BiCuO3 [Pnma], (011) surface, ending in half a plane of O over half a plane of Cu, half a plane of O and Bi | DFT (r2SCAN) | outward shift δz of outer O atoms with respect to mid-slab: -0.22 Å
(100) Li$_{2}$Tm$_{3}$Ge$_{3}$ surface [Cmcm], outermost layer Li$_{2}$Tm$_{3}$Ge$_{3}$, subsurface Li$_{2}$Tm$_{3}$Ge$_{3}$ | DFT (r2SCAN) | outward shift δz of outer Li atoms with respect to mid-slab: 0.40 Å
(101) HfVGe surface [I4/mmm], outermost layer half a plane of V, subsurface Hf | DFT (r2SCAN) | outward shift δz of outer V atoms with respect to mid-slab: -0.04 Å
Ba2MgSi2O7 [C2/c], (110) surface, ending in O over O and Si | DFT (r2SCAN) | outward shift δz of outer O atoms with respect to mid-slab: -0.37 Å
La3Cu4P4O2 [I4/mmm], (101) surface, ending in P over Cu and La | DFT (r2SCAN) | outward shift δz of outer P atoms with respect to mid-slab: -0.07 Å
(001) ZnGa$_{2}$SiAs$_{4}$ surface [I$\bar{4}$2m], outermost layer half a plane of Ga, subsurface 2 As | DFT (r2SCAN) | outward shift δz of outer Ga atoms with respect to mid-slab: -1.18 Å
(10$\bar{1}$0) Nb$_{5}$N$_{6}$ surface [P6$_{3}$/mcm], outermost layer half a plane of NbN$_{2}$, subsurface Nb$_{2}$N$_{2}$ | DFT (r2SCAN) | outward shift δz of outer N atoms with respect to mid-slab: -0.07 Å | outward shift δz of outer Nb atoms with respect to mid-slab: -0.15 Å
scandium monosilicide (ScSi) [Pnma], (100) surface, outermost layer Sc, subsurface Si | DFT (r2SCAN) | outward shift δz of outer Sc atoms with respect to mid-slab: -0.27 Å